Crystal  Symmetry  Case  Theory  Result
BaCuTeF (101)  P4/nmm, No. 129  Te-terminated, with CuF beneath, from the bulk band edges  HSE06 hybrid DFT  ionization potential 4.49 eV
Co$_{2}$V$_{2}$O$_{5}$(SeO$_{3}$)$_{2}$  P2$_{1}$/m, No. 11  -  r2SCAN+U  nearest neighbours (V–O) 1.63 Å; nearest neighbours (Se–O) 1.67 Å; nearest neighbours (Co–O) 2.07 Å